Simulation summary

## Y4PNS2 in P2/m
r²SCAN+SOC results
density of states within about 0.2 eV of the Fermi energy: 0.283 states/eV per atom

## La3GaO in P4/mmm
HSE results
density of states within about 0.2 eV of the Fermi energy: 0.692 states/eV per atom

## CaFe2Si2 in I4/mmm
GGA-PBEsol results
density of states within about 0.2 eV of the Fermi energy: 0.832 states/eV per atom
spin polarisation of the electronic states near the Fermi level: -43.35 %
largest local spin magnetic moment μ_spin: 0.731 μ_B

## Y2BiO2 in I4/mmm, +1.5% uniaxial strain along [100]
r²SCAN+SOC results
density of states within about 0.2 eV of the Fermi energy: 0.129 states/eV per atom
stress along the uniaxial loading direction (positive for tension): 0.959 GPa